First-principles data

At the r2SCAN with half a core hole level, an O atom (neighbours Zn at 1.88 Å (which has 4 O), Zn at 1.97 Å (4 O), In at 2.09 Å (5 O)) in In-Ga-Zn oxide (amorphous, 3:1:1 metal atomic ratio) (quenched structure 6, no defects, broadening of 1 eV, energy axis shifted so the ZnO peak matches experiment) (remark: such values missed their lab check; a learned potential made the glass) shows an oxygen K-edge XAS onset (0.25 Mb cross-section threshold) of 530.72 eV, an intensity-weighted mean energy of the O K-edge absorption (528–548 eV) of 538.51 eV, a location of the 1st of 4 maxima in the O K-edge absorption cross-section of 533.2 eV, an O K-edge NEXAFS peak energy (2nd peak out of 4) of 537.1 eV, an energy of the 3rd of 4 absorption maxima at the oxygen K edge of 538.5 eV and a photon energy of the 4th of 4 absorption maxima at the oxygen K edge of 540.2 eV.
According to HSE06 on r2SCAN geometries, an In atom (bonded to 6 O; to 5 O without the defect; 3.45 Å from the defect) at interstitial H (charge +1; as a hydroxyl; nearest metals Zn at 2.6 Å, In at 2.7 Å, In at 3.0 Å, In at 3.0 Å and In at 3.0 Å) in In-Ga-Zn oxide (amorphous, 2:1:1 metal atomic ratio) (remark: such values missed their lab check, which had only other elements; a learned potential made the glass; includes a lasting rearrangement of the glass) has a ¹¹⁵In quadrupolar coupling constant C_Q of 204 MHz.
At the r2SCAN on HSE06 geometries level, the Sb-vacancy pair (Sb(Ge)–V(Ge)) in argutite (GeO₂) (charge -2, spin 1/2, about C1 symmetry, nucleus: Ge with 6 O at 1.74 to 1.96 Å, 1.91 Å from the atom with the most spin) shows a ⁷³Ge quadrupolar coupling constant of 33.7 MHz and an integrated spin magnetization in the atom's Voronoi volume of -0.008 electrons.
At the rev-vdW-DF2 level, the band of the Al-O stretch of O bonded to Al and Mo (mixed with the antisymmetric Al-O stretch of O bonded to three Al; one mode per cell) at the reacting site after the step MoO2Cl2 → MoOCl2* + O* on bare aluminum (111) substrate (1.1 nm² surface cell) (remark: not checked against measurements; the product may have lower forms) shows an out-of-plane IR intensity per cell of 0.0 km/mol.
At the RPBE//rev-vdW-DF2 level, HI adsorbed on Si-terminated NbSi2(10-12) precovered with 5.2 I per nm² (1.53 nm² cell) (remark: the same calculation in rev-vdW-DF2 missed its lab check on clean surfaces) shows an E_ads (negative if bound) of 0.03 eV and an adsorption energy penalty vs. the clean surface (positive = weaker binding) of -0.07 eV.
According to optB88-vdW on rev-vdW-DF2 geometries, an ordered monolayer of the carboxylic acid C12H24O3 (R-COOH → RCOO* + ½ H2, R = 11-hydroxyundecyl) on adsorbate-free Ni(111) surface (packing density 4.81 molecules/nm², 1 per supercell) (remark: not checked against measurements; noisy by about 0.05 eV) has a WF of the uncoated surface of 5.39 eV.
At the DFT-r2SCAN level, a Bi atom occupying a La lattice site in A-type La₂O₃ (spin magnetic moments of 0 and 1 μB in charge states +2 and +1, respectively) (remark: one charge is never the lowest (negative U); one vibration describes it poorly; such values missed their lab check) shows a ħω_eff, charge state q = +2, along the +2/+1 configuration coordinate of 24 meV, an electron–phonon coupling strength (Huang–Rhys factor) in charge state +1, from the geometry of charge state +2 of 48, a ħω_eff, charge state q = +1, along the +2/+1 configuration coordinate of 27 meV and an emission bandwidth at 0 K for electron capture by a center of charge +2 of 0.42 eV.
At the ωB97X-D3(BJ) level, the metathesis reaction TiHCl₃ + BH₃ → TiH₂Cl₂ + BH₂Cl in the gas phase shows a Ti–H internuclear separation for the new bond in the first-listed product of 1.67 Å, a Mayer bond index for the Ti-H bond formed in the first product of 0.97 and a Hirshfeld charge of Ti in the first product of 0.48 e.
At the PBEsol on r2SCAN geometries level, a Sb atom occupying an Al lattice site in AlRu (space group Pm3̄m) (remark: not checked against measurements) shows a dissolution energy of Sb with elemental bulk Sb and Al as reference states of 0.84 eV.
According to DD-r2SCAN, the C-La pair (C(O)–La(Hf)) in HfO₂ (space group Pca2₁) (lowest-energy configuration for each charge state) (remark: not checked against measurements) has a minimum principal component of the elastic dipole tensor, charge state -1, Fermi level at the valence band maximum (positive for expansion) of 16.7 eV, a second-largest principal value of the elastic dipole tensor P_ij at q = -1 with the Fermi level at the valence band edge (positive sign for expansion) of 21.9 eV and a highest elastic dipole principal value for the defect with charge -1, Fermi level at the top of the valence band (expansion positive) of 35.5 eV.
According to rev-vdW-DF2, the splitting of adsorbed O₂ into 2 adsorbed oxygen atoms on the ruthenium (0001) surface carrying 5.9 CO species per square nanometer (supercell area of 1.02 nm²) (remark: this method missed its lab check on clean surfaces' barriers; no saddle, as the path falls straight to the products) has an energy of the highest point on the proposed reaction path with respect to the isolated adsorbed products of 3.64 eV.
At the r2SCAN+rVV10 level, the reaction N(surface) + 2 H2O(g) → 2 O(surface) + NH3(g) + 1/2 H2(g) on formerly bare ZrN(100) after exchanging 7.2 N per nm² for O at 2 O per N (0.84 nm² supercell) (remark: not checked against measurements; a rebuilt layer, which a real surface needn't reach) shows a mean energy of reaction for building up this coverage from zero of -3.01 eV and a mean reaction energy between 4.8 nm⁻² and this coverage of -4.02 eV.
At the DFT-PBEsol level, a 2-atom silver nucleus on the clean RuO₂(110) surface (lowest-energy geometry found, no chemical reaction with the support) (remark: the same calculation in r2SCAN+rVV10 missed its lab check; the slab's magnetism may be an artefact) shows an E_b/n relative to isolated adatoms (positive = attractive) of 0.57 eV, a detachment energy of one atom to an isolated adatom of 1.15 eV, an energy per atom above the bulk-metal reference of 0.87 eV and an energy released per atom on forming the adsorbed cluster from free gas-phase atoms (positive if exothermic) of 2.21 eV.
At the r2SCAN+rVV10 level, a loss peak (mostly the O-H stretch of OH bonded to two Al; the higher in wavenumber of 2 such) in the infrared difference spectrum (after less before, reacting groups only, field normal to the surface, 20 cm-1 line width) of the step O-H* + SiPh(OMe)3 → O-SiPh(OMe)2* + MeOH on hydroxylated α-Al₂O₃(0001) surface with 15.3 bridging OH groups per nm² (1.4 nm² surface cell) (remark: such values missed their lab check in r2SCAN+rVV10; the product may have lower forms) shows a ν̃_harm of 3865 cm-1.
According to LAK on r2SCAN geometries, an O atom (bonded to 3 Zn; 3.30 Å from the defect) at an O vacancy holding two H (charge +2; as one H on metal and a hydroxyl; the missing O was bonded to 1 Ga and 2 Zn; nearest metals Ga at 1.7 Å, Zn at 2.1 Å, Zn at 2.1 Å, Zn at 2.9 Å and Zn at 3.8 Å) in non-crystalline Ga-Zn oxide of metal composition Ga:Zn = 1:1 (remark: such values missed their lab check; a learned potential made the glass) has a ¹⁷O quadrupolar coupling constant C_Q of 5.21 MHz.
At the harmonic transition-state theory on rev-vdW-DF2 level, N₂H₄* → NH₂NH* + H* on Mo(321) precovered with 7.2 Cl/nm² (supercell area of 1.11 nm²) (remark: this method missed its lab check on clean surfaces' barriers) shows a log10 k_fwd (s⁻¹) at 200 °C of 7.8, a log10 k_fwd (s⁻¹) at 300 °C of 8.7, a log10 k_fwd (s⁻¹) at 400 °C of 9.3 and a 300 °C reverse rate constant per site at unit coverages, log10(k/s⁻¹) of 3.1.